First-principles data

LAK on r2SCAN geometries gives a Ga atom (bonded to 4 O; 3.50 Å from the defect) at an O vacancy (charge +2; the missing O was bonded to 1 In and 2 Ga; nearest metals Ga at 1.9 Å, In at 2.5 Å, Ga at 2.7 Å, In at 3.4 Å and Ga at 3.5 Å) in amorphous In-Ga-O with In:Ga = 1:1 (remark: such values missed their lab check; a learned potential made the glass; includes a lasting rearrangement of the glass; the sign means little, as η is near 1) a quadrupole coupling C_Q of ⁷¹Ga of 12.1 MHz.